Within r2SCAN+rVV10, the (001) face of wulfenite (PbMoO₄) (space group I4₁/a, tetragonal) (t_film = 9.2 Å) is found to have an IP of 7.1 eV.

VRu2IrO8 (space group Pm) was studied in PET-OMat-S (machine-learned potential), where its bulk modulus B0 equals 245 GPa.

Within PET-OMat-S+D3(BJ) (machine-learned potential), tin at the niobium position (Sn_Nb) in KNaTaNbO₆ (space group Pmmm, orthorhombic) (1 out of 4) is found to have a ΔE_sub of 4.5 eV.

Within PBE, W₃Ge₂Si₄ (space group C2/m, monoclinic) is found to have an electronic density of states near the Fermi level (within about 0.4 eV) of 0.187 states/eV per atom.